Simulation summary

wurtzite AlN in P63mc, Zn on Al's site next to Zn on Al's site, charge 0, spin 1, about Cs symmetry, nucleus: Zn with 4 N at 1.97 to 2.20 Å, part of the defect, 2.2 Å from the atom with the most spin by HSE06 hybrid DFT (remark: sensitive to the k-mesh; the isotropic part lacks core polarization) => principal ⁶⁷Zn hyperfine value (smallest in size) -16.5 MHz, principal ⁶⁷Zn hyperfine value (middle in size) -29.5 MHz, principal ⁶⁷Zn hyperfine value (largest in size) -30.4 MHz
wurtzite ZnO in P6_3mc, no. 186, silver-sodium pair (Ag_Zn–Na_Zn), charge -1, spin 1/2, about Cs symmetry, nucleus: Zn with 4 O at 1.92 to 1.97 Å, 3.27 Å from the atom with the most spin, mean of 2 alike by HSE06 hybrid DFT (remark: sensitive to the k-mesh; the isotropic part lacks core polarization) => principal ⁶⁷Zn hyperfine value (smallest in size) -6.37 MHz, principal ⁶⁷Zn hyperfine value (middle in size) -6.47 MHz, principal ⁶⁷Zn hyperfine value (largest in size) -8.56 MHz